Calculated properties

[PBE0] Sc2TiSiO7 in Cm (remark: doubtful: it includes the strain energy of another functional's geometry): formation energy referenced to the C2/m phases of Sc2Si2O7 and Sc2Ti2O7 = 10.26 meV per atom